U2MoWN8 (I4/mmm); OFR2 (remark: doubtful: the cell and its end members may not have kept one structure); UWN4–UMoN4 mixing energy (P4/mmm endmembers as reference) -0.943 meV atom⁻¹